First-principles data

* fluorite-type nickel disilicide, Rh(Si) center, 1 in 32: r2SCAN meta-GGA density of states within about 0.4 eV of the Fermi energy 0.232 states/eV per atom
* Ta2Sn3S2Se8 (P3m1): HSE06+D3(BJ) density of states within about 0.4 eV of the Fermi energy 0.261 states/eV per atom
* Al3LaMn (R-3m, #166): r2SCAN meta-GGA density of states within about 0.4 eV of the Fermi energy 0.325 states/eV per atom
* HfN5Ti5 (C2/m, #12), Zr(Ti) center (site 1 of 3), 6.67% Zr: DFT (PBEsol) density of states within about 0.4 eV of the Fermi energy 0.455 states/eV per atom